[r²SCAN] dimolybdenum nitride (Mo₂N) (I4₁/amd, No. 141), unsupported nanowire of diameter 0.93 nm with its axis along [100], made, 24 atoms per unit cell, composition Mo₁₆N₈: share of the bulk's bonds lost in the ideal cut (bonds of up to 2.51 Å) = 17 %, share of undercoordinated atoms in the ideal cut = 50 %
[r²SCAN] Os2Al3 (I4/mmm), free-standing 0.63 nm diameter [110] nanowire, 10 atoms per repeat, as Al6Os4: share of the bulk's bonds lost in the ideal cut (bonds of up to 3.2 Å) = 43 %, share of undercoordinated atoms in the ideal cut = 100 %